Compound  Space group  System  Method  Remark  Result
gas-phase dissociative ionization e⁻ + AlMe2(dmae) → AlMe(dmae)⁺ + CH3 + 2 e⁻  -  dmae: 2-dimethylaminoethoxo  B2GP-PLYP-D3(BJ)//ωB97X-D3(BJ)  not checked against measurements  thermochemical threshold energy at 0 K 8.45 eV
monoclinic HfO2  -  Hf-site La (La(Hf)), total magnetic moment 3 μB for q = +2 and 2 μB for q = +1  HISS + one-dimensional multiphonon theory with HSE06 coupling  the same atoms are lower as another defect; the host also self-traps holes; from an extrapolated curve; such values missed their lab check badly, and real capture can be far faster  direct multiphonon capture cross-section at 300 K (hole capture at charge +1) 1.4e-17 cm²
Si  -  single vacancy complexed with a substitutional As impurity (V(Si)–As(Si)), charge 0, spin 1/2, about Cs symmetry, nucleus: Si with 4 Si at 2.36 Å, 5.91 Å from the atom with the most spin  DD-PBE0 on HSE06 geometries  the isotropic part lacks core polarization  isotropic ²⁹Si hyperfine coupling a -11.8 MHz; axial ²⁹Si hyperfine coupling b (A∥ = a + 2b) -1.93 MHz
amorphous InGaZnO4 with 6.9 OH groups/nm²  -  O atom (in C2H7InNO; bonded to H and In; accepting an H bond from O, donating an H bond to O) of the adsorbed product of the step O-In(NMe2)2* + H2O → O-In(NMe2)(OH)* + HNMe2 (earlier: In(NMe2)3 monomer binds at O-H and loses NMe2 as HNMe2), adsorbate coverage of 0.86 per nm²  PBEsol ΔSCF on r2SCAN+rVV10 geometries  not checked against measurements; one small patch, and a learned potential made the glass; the surface is metastable, as it has a lower form; the product may have lower forms  core-level O 1s binding-energy shift (relative to O bonded to 2 H in gaseous H2O) -3.63 eV
Si(001)-(2×1):H surface, apart from the reacting sites  -  reaction SiH2Cl2(g) → SiHCl2* + H* (dissociative adsorption; SiHCl2 goes to the Ge atom and H to the Si atom) at the two atoms of one dimer (bare Si and bare Ge), 2.36 nm² surface cell  transition-state theory on HSE06-D3(BJ)//r2SCAN+rVV10  r2SCAN+rVV10 missed its lab check on barriers  log10 of the rate of crossing the barrier in s⁻¹ (from the gas at 1 Torr, per free site, 400 °C) 3.1; log10 of the rate of crossing the barrier in s⁻¹ (from the gas at 1 Torr, per free site, 600 °C) 2.7; log10 of the rate of crossing the barrier in s⁻¹ (from the gas at 1 Torr, per free site, 800 °C) 2.5; log10 of the rate of crossing the barrier in s⁻¹ (from the gas at 1 Torr, per free site, 1000 °C) 2.4; log10 of the rate constant of crossing the barrier in s⁻¹ (from the adsorbed state, 400 °C) 10.7; log10 of the rate constant of crossing the barrier in s⁻¹ (from the adsorbed state, 600 °C) 11.0
3C-SiC  F-43m, No. 216  C-site Ca (Ca(C))  r2SCAN meta-GGA  -  Bader charge of the Ca atom (defect charge +4) 1.30 e; Bader charge of the Ca atom (defect charge +3) 1.28 e; Bader charge of the Ca atom (defect charge +2) 1.25 e; Bader charge of the Ca atom (defect charge +1) 1.19 e; Bader charge of the Ca atom (defect charge 0) 1.18 e
Pca2₁ Hf0.5Zr0.5O2 with Y on 12.5% and Ta on 12.5% of the cation sites  -  σ = 0, Hf12Zr12Y4Ta4O64 SQS (one configuration), homogeneous P reversal through P4_2/nmc  r2SCAN meta-GGA  not checked against measurements  switching barrier 39.2 meV per formula unit; energy of the reversed state relative to the start, with the dopants left in place -3.5 meV per formula unit; spontaneous polarization (half the charge switched along c) 50.2 μC/cm²
gaseous TaO(OMe)  -  name: methoxooxotantalum  ωB97X-D3(BJ)  -  zero-point energy 1.220 eV; lowest harmonic wavenumber 82 cm-1; highest harmonic wavenumber 3153 cm-1
cassiterite (SnO2)  -  O-site F (F(O)), charge +1, atom: Sn with 5 O at 2.01 to 2.06 Å and 1 F at 2.21 Å, 2.2 Å from the defect  r2SCAN meta-GGA  -  Bader charge of Sn (ground state) 2.58 e; change in the Bader charge of Sn (from the perfect crystal) 0.00 e
amorphous indium zinc oxide with an atomic In:Zn ratio of 1:2  -  In atom (bonded to 5 O at 2.03 to 2.32 Å), defect-free quenched configuration #1  r2SCAN with semicore states  such values missed their lab check, which had only other elements; a learned potential made the glass; the sign means little, as η is near 1  quadrupole coupling C_Q of ¹¹⁵In -330 MHz
InP  -  Al at an interstitial site (Al(i)), q = +3, no scattering by free electrons or holes  r2SCAN + T-matrix and Boltzmann transport  this method missed its lab check on dopants that give free carriers; the defect's scattering is probably a little low  lattice thermal conductivity at 300 K (1e17 defects/cm³) 63.9 W/(m K); lattice thermal conductivity at 300 K (1e18 defects/cm³) 61.2 W/(m K); lattice thermal conductivity at 300 K (1e19 defects/cm³) 46.2 W/(m K); lattice thermal conductivity at 300 K (1e20 defects/cm³) 23.2 W/(m K); lattice thermal conductivity at 300 K (1e21 defects/cm³) 12.0 W/(m K)
polar o-Hf0.5Zr0.5O2 with 3.12% of the cations replaced by Ca and 1.56% of the O sites left vacant as compensation  -  film orientation (111), +1% biaxial strain, single quasi-random Zr16Hf15CaO63 supercell, lowest unconstrained path located for switching 32 formula units  DFT (PBEsol)  not checked against measurements  switching barrier 34.6 meV per formula unit
Ir  Fm-3m, No. 225  freestanding 1.78-nm-thick (111)-oriented thin film, slab of 8 atomic layers, ordered N adlayer (7.8 atoms/nm²) on the top surface, 300 K, transport along [10-1]  r2SCAN meta-GGA  not checked against measurements; the adsorbed layer is unstable against desorbing as molecules  ballistic conductance per width 33.7 G₀/nm; ballistic conductance per cross-sectional area 1.47 ×10¹⁵ S/m²; ratio to the bulk's ballistic conductance per area 0.730; ratio to the bulk's conductivity (at the same constant relaxation time) 0.512; ratio to the clean film's ballistic conductance (along the same crystal direction) 0.844
amorphous Si3N4 with 4.3 NH2 and 4.3 NH per nm²  -  reaction Ru(dmbd)(CO)3 → Ru(dmbd)(CO)2* + CO (Ru(dmbd)(CO)3 = tricarbonyl(2,3-dimethylbutadiene)ruthenium) at a full inhibitor layer of acetic acid (bound by AcOH + NH2* → C2H3O2* + NH3; 4.3 per nm²), 1.16 nm² cell  HSE06-D3(BJ)//r2SCAN+rVV10  not checked against measurements; its edge-sharing tetrahedra may be unusually reactive; one patch of a glass that a learned potential made; the slab has a lower form  reaction energy (from the separated reactants to the separated products) 1.93 eV
transition state of the gas-phase ligand metathesis of RuF5 with SiH2Cl2 yielding RuClF4 and SiH2ClF  -  quartet path  ωB97X-D3(BJ)  -  Ru-F distance (breaking bond) 2.01 Å; Ru-F Mayer bond order (breaking bond) 0.40; Si-Cl distance (breaking bond) 2.43 Å; Si-Cl Mayer bond order (breaking bond) 0.53; Ru-Cl distance (forming bond) 2.32 Å; Ru-Cl Mayer bond order (forming bond) 0.79
H interstitial in amorphous In-Zn-O (In:Zn = 2:1)  -  q = -1, d(H–Zn) = 1.66 Å, d(H–In) = 1.96 Å, d_min(H···O) = 2.45 Å  r2SCAN meta-GGA  a learned potential made the glass; this method's wavenumbers just missed their lab check  highest harmonic wavenumber of H 1491 cm-1; Bader charge of H -0.44 e
wurtzite GaN with 6.25% Zn and 2.08% W on the cation sublattice  -  fully relaxed, single Ga44Zn3WN48 SQS  r2SCAN meta-GGA  not checked against measurements  electromechanical coupling kt² 1.3 %
gas-phase dissociative electron attachment e⁻ + Mo(NtBu)F2 → MoF2 + NtBu⁻  -  -  PBE0-D3(BJ)//ωB97X-D3(BJ)  not checked against measurements  thermochemical threshold energy at 0 K 4.57 eV
dissociative attachment process e + CoHF2 → F⁻ + CoHF in the gas phase  -  -  B2GP-PLYP-D3(BJ)//ωB97X-D3(BJ)  not checked against measurements; spin-contaminated  thermochemical threshold energy at 0 K -0.03 eV
low-cristobalite SiO2(101) surface with 4.9 F per 100 Å²  -  etch step (*O)3SiF + FNO(g) → (*O)2SiF2 + *ONO (FNO breaking the Si-O back bond), 1.63 nm² surface cell  HSE06-D3(BJ)//r2SCAN+rVV10 with a CCSD(T) cluster correction  not checked against measurements  adsorption energy before reaction (negative if bound) -0.20 eV; reaction energy (from the separated reactants to the product) 0.35 eV
SiBrCl* → SiBr* + Cl* on the Si-terminated tetragonal WSi2(112) surface  -  -  harmonic transition-state theory on RPBE//rev-vdW-DF2  -  log10 of the forward rate constant in s⁻¹ (200 °C) 9.1; log10 of the forward rate constant in s⁻¹ (300 °C) 9.7; log10 of the forward rate constant in s⁻¹ (400 °C) 10.1; log10 of the backward rate constant in s⁻¹ (300 °C, per site at unit coverages) 6.1
reaction Mo((CH3)3CN)2Cl2* → Mo((CH3)3CN)2Cl* + Cl* on Mo(110)  -  -  optB88-vdW//rev-vdW-DF2  this method puts whole depositions too far uphill  reaction energy (each species adsorbed separately) -0.10 eV
unimolecular gas-phase decomposition of the rearranged Al(CF3)Cl monocation to Al(CF3) + Cl⁺  -  -  ωB97M-V//ωB97X-D3(BJ)  not checked against measurements  dissociation energy at 0 K 9.91 eV
gas-phase electron–HfH4 collision process yielding the HfH3⁺ fragment ion, a neutral H atom and 2 free electrons  -  -  CCSD(T)//ωB97X-D3(BJ)  not checked against measurements  thermochemical threshold energy at 0 K 10.69 eV